Within GGA-PBEsol, an isolated Ni adatom on Rh(111) under 1.5% biaxial compressive strain (remark: functionals disagree on its spin) is found to have a distance to the nearest Rh atom (at its lowest site) of 2.38 Å, a height above the clean surface's outermost atom (at its lowest site) of 1.84 Å, a Bader charge (at its lowest site) of 0.18 e, a magnitude of its Hirshfeld spin moment (at its lowest site) of 0.07 μB and an energy in the hcp hollow less that in the fcc hollow of 0.026 eV.